Calculations on CuO (P42/mmc) (+1.2% uniaxial strain along [001]) with PBE yield a near-Fermi-level density of states (DOS, window half-width ≈ 0.2 eV) of 0.560 states/eV per atom, a mean Fermi speed of 2.959 10⁵ m/s, an energy difference ΔE with respect to the unstrained lattice of 1.098 meV atom⁻¹ and a longitudinal stress in uniaxial tension (+) or compression (−) of 2.661 GPa.
Calculations on Hf4CN3 (R-3m) (+3% uniaxial strain along [0001]) with PBE yield a near-Fermi-level density of states (DOS, window half-width ≈ 0.2 eV) of 0.268 states/eV per atom.
With LDA, we obtain for ordered Sn0.25Ge0.75 (P-4m2) a near-Fermi-level density of states (DOS, window half-width ≈ 0.2 eV) of 0.044 states/eV per atom.
With PBE, we obtain for InAuSb2 (P3m1) a near-Fermi-level density of states (DOS, window half-width ≈ 0.2 eV) of 0.530 states/eV per atom and a mean Fermi speed of 6.475 10⁵ m/s.
With RPBE, we obtain for Ta2VC3 (Immm) (-1.5% biaxial strain in the (100) plane) a near-Fermi-level density of states (DOS, window half-width ≈ 0.2 eV) of 0.406 states/eV per atom.
Calculations on PbCdTe2 (P4/mmm) with WC (remark: doubtful) yield a near-Fermi-level density of states (DOS, window half-width ≈ 0.2 eV) of 0.233 states/eV per atom.
Calculations on NbMoN2 (P3m1) (+2.25% shear strain between [1-100] and [0001]) with r2SCAN yield a near-Fermi-level density of states (DOS, window half-width ≈ 0.2 eV) of 0.311 states/eV per atom, an energy difference ΔE with respect to the unstrained lattice of 3.893 meV atom⁻¹ and a shear stress σs of 5.309 GPa.
With LDA, we obtain for GdRu2Ge2 (I4/mmm) (on the lattice of GdRu2Si2) a near-Fermi-level density of states (DOS, window half-width ≈ 0.2 eV) of 0.563 states/eV per atom, a spin polarization ratio near the Fermi energy of -10.55 % and a largest local spin magnetic moment μ_spin of 6.918 Bohr magnetons.
Calculations on TiCoNiGa (P4mm) with PBE yield a near-Fermi-level density of states (DOS, window half-width ≈ 0.2 eV) of 0.709 states/eV per atom, a mean Fermi speed of 2.631 10⁵ m/s, a spin polarization ratio near the Fermi energy of 14.07 %, a largest local spin magnetic moment μ_spin of 0.769 Bohr magnetons, a direction-averaged ωp of 3.539 eV and an ab-plane unscreened plasma frequency of 3.915 eV.
Calculations on RhNiAl2 (P4/mmm) (at 3 GPa) with RPBE yield a near-Fermi-level density of states (DOS, window half-width ≈ 0.2 eV) of 0.429 states/eV per atom and a mean Fermi speed of 4.691 10⁵ m/s.
Calculations on MoReS4 (Pm) (+0.5% uniaxial strain along [100]) with r2SCAN+D3(BJ) yield a near-Fermi-level density of states (DOS, window half-width ≈ 0.2 eV) of 0.501 states/eV per atom, an energy difference ΔE with respect to the unstrained lattice of 0.201 meV atom⁻¹ and a longitudinal stress in uniaxial tension (+) or compression (−) of 0.706 GPa.
Calculations on AgInSb2 (C2/m) with AM05 yield a near-Fermi-level density of states (DOS, window half-width ≈ 0.2 eV) of 0.444 states/eV per atom and a mean Fermi speed of 10.27 10⁵ m/s.